compound & system & functional & result \\
\hline
gaseous GeH2 & name: germylene & ωB97M-V//ωB97X-D3(BJ) & Ge 4p share of the orbital emptied by vertical ionization 57 %; H 1s share of the orbital emptied by vertical ionization 20 %; Ge 4s share of the orbital emptied by vertical ionization 20 %; root-mean-square radius of the orbital emptied by vertical ionization 1.6 Å \\
gaseous GeMe(CF3) & name: methyl(trifluoromethyl)germanium & ωB97M-V//ωB97X-D3(BJ) & Ge 4p share of the orbital emptied by vertical ionization 45 %; Ge 4s share of the orbital emptied by vertical ionization 20 %; C 2p share of the orbital emptied by vertical ionization 17 %; F 2p share of the orbital emptied by vertical ionization 8 %; root-mean-square radius of the orbital emptied by vertical ionization 1.8 Å \\
gaseous GeH3 & name: germyl radical & ωB97M-V//ωB97X-D3(BJ) & Ge 4p share of the orbital emptied by vertical ionization 79 %; H 1s share of the orbital emptied by vertical ionization 9 %; Ge 4s share of the orbital emptied by vertical ionization 9 %; root-mean-square radius of the orbital emptied by vertical ionization 1.6 Å \\